DFT results

DFT (PBEsol) predicts that CoPtNi2 [I4/mmm] has a volume per atom of 11.7 Å³ per atom.
DFT (PBEsol) predicts that KGaPH [P3m1, #156] has an E$_{form}$ of -0.40 eV per atom.